First-principles data

TiSnS4 (C2/m), sheet, 3 layers; PBE (remark: doubtful); electronic DOS in a window of about ±0.2 eV centered on the Fermi energy: 0.169 states/eV per atom
orthorhombic Fe2CoNi (No. 47); PBE; electronic DOS in a window of about ±0.2 eV centered on the Fermi energy: 1.006 states/eV per atom; avg. Fermi velocity v_F: 2.901 10⁵ m/s; spin polarization near E_F: -66.49 %; largest on-site spin moment: 2.623 μB
orthorhombic AuGa (No. 62), (100) slab, t_film = 15.5 Å; PBEsol; electronic DOS in a window of about ±0.2 eV centered on the Fermi energy: 0.332 states/eV per atom
hexagonal Co2PBr (No. 187), (11-20) slab, t_film = 8.0 Å; PBEsol; electronic DOS in a window of about ±0.2 eV centered on the Fermi energy: 0.728 states/eV per atom
monoclinic CuAl3 (No. 12), (010) slab, t_film = 5.6 Å; PBE (remark: doubtful); electronic DOS in a window of about ±0.2 eV centered on the Fermi energy: 0.400 states/eV per atom
ZrSnS2Se2 (Pm), sheet, 2 layers; PBE+D3(BJ); electronic DOS in a window of about ±0.2 eV centered on the Fermi energy: 0.173 states/eV per atom
FeSb (P63/mmc), (11-20) surface, 6.0 Å film; PBEsol; electronic DOS in a window of about ±0.2 eV centered on the Fermi energy: 1.628 states/eV per atom; spin polarization near E_F: -62.47 %; largest on-site spin moment: 2.535 μB
tetragonal copper(II) oxide (CuO) (No. 131), (101) slab, t_film = 10.1 Å; r2SCAN; electronic DOS in a window of about ±0.2 eV centered on the Fermi energy: 0.560 states/eV per atom
hexagonal manganese antimonide (MnSb) (No. 194), (11-20) slab, t_film = 8.0 Å; PBE; electronic DOS in a window of about ±0.2 eV centered on the Fermi energy: 0.589 states/eV per atom; spin polarization near E_F: 2.56 %; largest on-site spin moment: 3.596 μB
hcp yttrium (No. 194), (10-11) slab, t_film = 10.9 Å; vdW-DF-C09; electronic DOS in a window of about ±0.2 eV centered on the Fermi energy: 2.052 states/eV per atom
cubic tungsten (W) (No. 229), (111) slab, t_film = 6.4 Å; PBE; electronic DOS in a window of about ±0.2 eV centered on the Fermi energy: 0.926 states/eV per atom
B31 nickel monosilicide, (001) slab, t_film = 5.6 Å; r2SCAN; electronic DOS in a window of about ±0.2 eV centered on the Fermi energy: 0.587 states/eV per atom